Calculated properties

formula & case & method & remark & result \\
\hline
zinc blende GaN with Ca on 16.7% of the cation sites and Sn on 16.7% of the cation sites & stress-free, one quasi-random Ga32Ca8Sn8N48 cell & PBEsol & not checked against measurements & a-axis length 4.690 Å \\
pristine (-111) facet of m-ZrO2 & N atom (bonded to 2 C and Zr, and to Zr of the surface; one of 2 alike) of intact adsorbed Zr(NEtMe)4, at a coverage of 0.75/nm² & r2SCAN+rVV10 & - & min. N-C bond distance 1.46 Å; maximum N–C bond length 1.47 Å; d(N–Zr) 2.27 Å; N(adsorbate)-Zr(surface) bond distance 2.33 Å; perpendicular height above the outermost heavy atom of the adsorbate-free substrate 1.4 Å \\
an extra Ti atom in amorphous Si3N4 & charge +1, mean over cells & r2SCAN+rVV10 on r2SCAN geometries & not checked against measurements; a learned potential made the glass; the guest binds to a flaw of the glass in some cells; a lower path may be missing & Em for migration 10 Å away from the lowest-energy site 4.02 eV \\
bare β-Si3N4 (0001) surface & Si atom (in C5H16NSi2; bonded to N and 3 C) of reacted SiMe3(NHSiMe3) (split into C5H16NSi2 (on N and Si) and CH3 (on Si)), at a coverage of 0.67/nm² & r2SCAN ΔSCF on r2SCAN+rVV10 geometries & its lab check passed, but had no case like this; the surface is metastable, as it has a lower form; other products may be lower & BE(Si 2p3/2) relative to E_vac of the surface prior to adsorption (single-line experimental calibration) 107.06 eV; ΔEB(Si 2p3/2) relative to the substrate line 0.25 eV; initial-state contribution to the Si 2p3/2 core-level shift relative to the substrate peak -0.08 eV; Si 2p3/2 XPS shift due to final-state effects, measured from the substrate's own peak 0.33 eV \\